Calculated properties

compound & symmetry & case & theory & remark & result \\
\hline
monoclinic hafnium(IV) oxide & - & W$_{Hf}$–H$_{i}$ complex, spin magnetic moments of 2 and 1 μB in charge states +1 and 0, respectively, metastable in charge state +1 & r²SCAN & the spin is unsure; this method missed its lab check & trap level E$_{t}$ − E$_{v}$ (+1/0) 2.51 eV; trap depth E$_{c}$ − E$_{t}$ (+1/0) 2.07 eV \\
amorphous In-Ga-Zn-O (In:Ga:Zn = 4:1:1) & - & Zn atom (neighbours O at 1.91, 1.97 and 1.99 Å; H at 1.73 Å; nearest metal In at 2.95 Å; 1.73 Å from the defect) at interstitial H (charge -1; as H on metal; nearest metals Zn at 1.7 Å, In at 1.9 Å, In at 3.1 Å, Zn at 3.2 Å and In at 3.2 Å) & r²SCAN & such values missed their lab check; a learned potential made the glass; usually not the lowest form at this charge & QCC C_Q for Zn-67 -19.6 MHz; asymmetry η$_{Q}$ of the quadrupole coupling tensor 0.73 \\
bare Pt(111) & - & ordered monolayer of the alcohol C4H10O (R-OH → RO* + ½ H2, R = butyl), 5 molecules per nm², 1 per cell & rev-vdW-DF2 & - & no. of gauche bonds in tails 0 per cell; average number of molecule–surface bonds 1 per molecule; adsorbate–substrate bond distance r(O–Pt) 2.03 Å \\
wurtzite aluminium nitride & - & B$_{Al}$–Ca$_{Al}$ complex, charge 0, spin 1/2, about Cs symmetry, nucleus: N with 1 B at 1.44 Å, 2 Al at 1.89 Å and 1 Ca at 2.25 Å, 3.36 Å from the atom with the most spin & r²SCAN on HSE06 geometries & in a test radical the isotropic part was over 25% off the all-electron value & isotropic hyperfine parameter A$_{iso}$ of ¹⁴N 1.92 MHz; dipolar hyperfine coupling T of ¹⁴N (A∥ = A$_{iso}$ + 2T) 1.67 MHz \\
bare Cu$_{2}$O(111) slab & - & etch step F2(g) → F (on 1 Cu) + F (on 3 Cu), with the surface's Cu-Cu and Cu-Cu formed, and Cu-Cu and Cu-Cu parted (F2 breaking its F-F bond), lateral cell size: 1.24 nm² & HSE06-D3(BJ)//r²SCAN+rVV10 & the surface is metastable, as it has a lower form & calculated electronic gap of the starting thin slab model, counting surface states 2.05 eV; slab valence band maximum (VBM) including surface states, relative to vacuum, before reaction -5.84 eV; slab conduction band minimum (CBM) including surface states, relative to vacuum, before reaction -3.79 eV \\
amorphous In-Zn oxide (In:Zn = 1:5) & - & O atom (bonded to 4 Zn; 2.87 Å from the defect) at interstitial H (charge -1; as H on metal; nearest metals Zn at 1.7 Å, Zn at 1.8 Å, Zn at 2.2 Å, Zn at 2.7 Å and Zn at 2.7 Å) & LAK on r²SCAN geometries & such values missed their lab check; a learned potential made the glass; usually not the lowest form at this charge & oxygen-17 quadrupolar coupling C_Q 2.16 MHz \\
rock-salt MgO with 2 Be for Mg in 16 formula units & - & one quasi-random cell, (001) film at +1% biaxial strain, space group P1, pseudocubic axes a ≤ b & r²SCAN+rVV10 & this method missed its lab check; r2SCAN+rVV10 missed a lab check of how strain shifts anatase's soft mode & fractional soft-mode contribution to ε$_{ion}$ along a 0.19 \\
CH$_{3}$CNHCH on the Co/Si-terminated (110) surface of CoSi$_{2}$ & - & - & r²SCAN+rVV10//rev-vdW-DF2 & the same calculation in rev-vdW-DF2 missed its lab check & ΔE$_{f}$ (vs. CH$_{4}$(g), NH$_{3}$(g), H$_{2}$(g)) 3.03 eV \\
α-cristobalite SiO2(101) with 4.9 NH2 per nm² & - & reaction N-H* + GaMe3 → N-GaMe2* + CH4 (first ligand exchange), 1.63 nm² cell & RPBE//r²SCAN+rVV10 & not checked against measurements; the surface is metastable, as it has a lower form & adsorption energy E$_{ads}$ of the reactant (negative = exothermic) -0.23 eV; reaction energy from separated reactants to separated products -0.51 eV; energy of reaction ΔE$_{r}$ at the most favourable site studied (reactants and products both separated) -0.64 eV; reaction energy ΔE from non-interacting reactants to adsorbed products, desorption not included -0.38 eV; desorption energy of the gas-phase product -0.13 eV \\
As$_{2}$Se$_{3}$ with an amorphous structure & - & one He atom, bottleneck geometry for a single cell: centre to nearest atom of the empty glass 2.47 Å, shortest guest–glass separation He···As 2.77 Å & r²SCAN+rVV10 & a learned potential made the glass & length of the activated jump 6.0 Å; Δr$_{max}$ of the glass atoms (initial to final state of the jump) 0.3 Å; migration energy E$_{m}$ for that individual jump from its shallower side, computed with coarser settings 0.08 eV; activation energy for that single hop out of the deeper well (coarser computational settings) 0.28 eV \\
pristine (0001) face of beta-Si$_{3}$N$_{4}$ & - & band of the antisymmetric C-H stretch of CH3 bonded to N (the 2nd highest in wavenumber of 3 such; one mode per cell) at the reacting site after the step SiMe3(NMe2) → SiMe3* + NMe2*, slab model with a cell area of 1.5 nm² & rev-vdW-DF2 & the product may have lower forms & mean bond distance of the stretching bonds 1.101 Å \\
orthorhombic titanium disilicide & Fddd, orthorhombic & unsupported (111) film with a thickness of 0.87 nm, made, cell setting a shortest and c longest, 14 layers thick, Si termination top and bottom with the cut 0.28 Å above the next Si layer, ordered adsorbed N at 4.4 nm⁻² on the top side only & r²SCAN & - & optimized spacing between layers 1 and 2, counted from the top surface 0.589 Å; optimized spacing between layers 2 and 3, counted from the top surface 1.066 Å; optimized spacing between layers 3 and 4, counted from the top surface 0.111 Å \\
gas-phase ligand exchange Pt(MeCp)(CH3)3 + SiH(CH3)3 → PtH(MeCp)(CH3)2 + Si(CH3)4 & - & - & ωB97X-D3(BJ) & - & ΔS‡ (298 K, 1 bar, singlet path, vs. separated reactants) -208.6 J/(mol K); ZPE contribution to ΔH‡ relative to the separated reactants on the singlet surface 6.9 kJ/mol \\
gas-phase silylation MoHCp(CO)3 + Si2H6 → Mo(SiH3)Cp(CO)3 + SiH4 & - & - & r²SCAN-D4//ωB97X-D3(BJ) & not checked against measurements & reaction enthalpy ΔH$_{r}$ (298 K) -39.0 kJ/mol \\
a-InGaZnO$_{4}$ (6.9 OH/nm²) & - & band of the O-H stretch of OH bonded to Ga and Si (one mode per cell) at the reacting site after the step O-SiH2(NHtBu)* + H2O → O-SiH2(OH)* + tBuNH2 (earlier: SiH2(NHtBu)2 binds at O-H and loses NHtBu as tBuNH2), slab model with a cell area of 1.2 nm² & rev-vdW-DF2 & one small patch, and a learned potential made the glass; the product may have lower forms & mean bond distance of the stretching bonds 0.979 Å \\
the aqueous cleavage of the Ge-Si bond of Ge(SiH3)(OH)2-SiH3 (a cluster model of SiGe) by HF & - & 6 further explicit waters, etchant at 1 mol/L, associative path & ωB97M-V/SMD//B3LYP-D4 & this method missed its lab check; the change with temperature is unreliable; ωB97M-V's barriers for Ge and SiGe are far above those from measured etch rates & Δ‡G at 80 °C (greatest increase from the reactants or any preceding local minimum) 158.1 kJ/mol; log10(k$_{Eyring}$/s⁻¹) per bond at 80 °C with 1 mol/L etchant -10.5 \\
amorphous In-Ga oxide (In:Ga = 1:2) & - & Ga atom (bonded to 4 O; 3.78 Å from the defect) at interstitial H (charge +1; as a hydroxyl; nearest metals Ga at 2.2 Å, Ga at 2.4 Å, Ga at 2.5 Å, In at 2.9 Å and Ga at 3.3 Å) & LAK on r²SCAN geometries & such values missed their lab check; a learned potential made the glass & ⁷¹Ga QCC (C_Q) -16.2 MHz \\
OH-terminated amorphous Ta$_{2}$O$_{5}$ (4.7 OH nm⁻²) & - & Al atom (in C3H7AlO; bonded to O, and to 3 O of the surface) of the adsorbed product of the step O-H* + O-AlMe(OiPr)* → (O)2Al(OiPr)* + CH4 (earlier: AlMe2(OiPr) monomer binds at O-H and loses Me as CH4), at a coverage of 0.79/nm² & r²SCAN on r²SCAN+rVV10 geometries & one small patch, and a learned potential made the glass; the surface is metastable, as it has a lower form; the product may have lower forms & Q$_{Bader}$ of Al (ground state) 2.48 e; Bader charge on Al in the core-hole state, including the charge of the hole 2.96 e; increase in the adsorbate's Bader electron population with the core hole (an overestimate of the charge transfer) 0.36 \\
interstitially incorporated Hf in amorphous Ti$_{42}$Si$_{8}$N$_{50}$ & - & inserted into the largest voids, then relaxed, average over sites & r²SCAN & a learned potential made the glass & Q$_{B}$(Hf) at the TS of the lowest-E$_{a}$ hop 1.86 e; volume of the Bader basin of Hf at the easiest hop's saddle 13.6 Å^3; magnetic moment of Hf at the saddle point of the lowest-barrier hop 0 Bohr magnetons; minimum Hf–neighbour separation at the saddle point of the most facile hop 2.08 Å \\
amorphous In-Ga-Zn-O (In:Ga:Zn = 3:1:1) & - & O atom (bonded to 2 In and 1 Ga at 1.83 to 2.26 Å), pristine structure from quench run 6 & HSE06 on r²SCAN geometries & such values missed their lab check; a learned potential made the glass; the sign means little, as η is near 1 & oxygen-17 quadrupolar coupling C_Q 4.80 MHz \\
clean (100) surface of copper & - & surface Cu atom (bonded to 8 Cu, and to Si of the adsorbate; level with the adsorbate-free surface's top heavy atom; one of 2 alike) beside reacted Si2H6 (split into 2 × SiH3 (on Cu)), at a coverage of 0.99/nm² & r²SCAN ΔSCF on r²SCAN+rVV10 geometries & its lab check passed, but had no case like this; other products may be lower & binding energy of the Cu 2p3/2 photoemission line (zero at the Fermi level, calibrated using one measured line) 932.80 eV; Cu 2p3/2 CLS relative to the substrate component 0.00 eV; Cu 2p3/2 core-level shift excluding final-state screening, relative to the same line of the substrate -0.12 eV; screening component of the substrate-referenced copper 2p3/2 binding-energy shift 0.12 eV \\
cubic scandium trialuminide & Pm$\bar{3}$m, cubic & L1₂ structure, under negative hydrostatic pressure & r²SCAN & - & relative volume change at 0.8% mean linear strain 2.4 %; relative volume change at 2% mean linear strain 6.1 %; relative volume change at 4% mean linear strain 12.5 %; relative volume change at 6% mean linear strain 19.1 %; relative volume change at 8% mean linear strain 26.0 %; relative volume change at 10% mean linear strain 33.1 % \\
an O vacancy near the interface of SiO2 on Si0.75Ge0.25(110) strained to Si & - & 0.1 Å into the Si0.75Ge0.25 from interface 1, total charge 0, reaction: Si-Si + H2 → Si-H + H-Si & r²SCAN+rVV10 + transition-state theory with a kT/h prefactor & one path at one site in one model; not checked against measurements & log10 of the zero-point-energy-corrected forward reaction frequency in Hz (s⁻¹) at 125 °C -15.4; log10 of the zero-point-energy-corrected forward reaction frequency in Hz (s⁻¹) at 400 °C -3.6; zero-point-corrected log10 of the reverse reaction rate in s⁻¹ at 125 °C -16.7; zero-point-corrected log10 of the reverse reaction rate in s⁻¹ at 400 °C -4.4 \\
gaseous RuCl2(CO)4 & - & name: tetracarbonyldichlororuthenium & G0W0@ωB97X-D3(BJ)//ωB97X-D3(BJ) & not checked against measurements & vertical ionization energy from occupied level 1 (counted from the HOMO, degenerate levels as one) 9.7 eV; vertical ionization energy from occupied level 2 (counted from the HOMO, degenerate levels as one) 9.9 eV; vertical ionization energy from occupied level 3 (counted from the HOMO, degenerate levels as one) 10.1 eV; vertical ionization energy from occupied level 4 (counted from the HOMO, degenerate levels as one) 10.2 eV; vertical ionization energy from occupied level 5 (counted from the HOMO, degenerate levels as one) 11.6 eV; vertical ionization energy from occupied level 6 (counted from the HOMO, degenerate levels as one) 11.7 eV \\